crystal  symmetry  system  theory  calculated bandgap energy [eV]  observed
InGaGe2O7  Imma  -  hybrid DFT (HSE06)  2.88  -
MgCdHg2S4  I-42m  -  DFT (PBEsol)  0.69  -
LaN2  C2/c  -  DFT (PBEsol)  0.00  -
Ru2HfSi  P4/mmm  -  DFT (LDA)  0.00  -
AgCuAl2  I4/mmm  -  HISS  0.00  -
LaSc2In2N5  Imm2  on the lattice of YSc2In2N5  HISS+SOC  2.24  -
Hf2Ta3NbC6  P-3m1  -  PBEsol+DMFT  0.00  -
Ba5Sb2OTe  P4/mmm  -  hybrid DFT (HSE06)  1.10  -
BaSi6N8O  Imm2  -  r²SCAN+rVV10+SOC  4.75  -
CdB2PbO6  R-3  -1.2% biaxial strain in the (10-10) plane  hybrid DFT (HSE06)  2.88  -
ScIrRh6  Fm-3m  -  hybrid DFT (HSE06)  0.00  -
Sc2RuPt  P4/mmm  +3% biaxial strain in the (100) plane  DFT (LDA)  0.00  -
Ti4CAs2N  P-3m1  -  HSEsol  0.00  -
GeH2  P43212  -  hybrid DFT (HSE06)  1.69  -
Al3AsSb2  I-4m2  -2.4% biaxial strain in the (001) plane  DFT (PBEsol)  0.88  -
CuBiS2  Pnma  -  DFT (PBEsol)  0.44  band gap 1.65 eV